LDA predicts that Na2SbPN4 [No. 82] has an energy of mixing from NaPN2 and NaSbN2 in the I-42d structure of 9.496 meV/atom, a hole mass (harmonic mean over directions) of 1.570 m_e, a shear modulus (Hill average) of 49.60 GPa, a Young's modulus (Hill average) of 126.9 GPa, a highest zone-centre vibration of the computed cell of 894.4 cm⁻¹ and a Poisson's ratio (Hill average) of 0.279.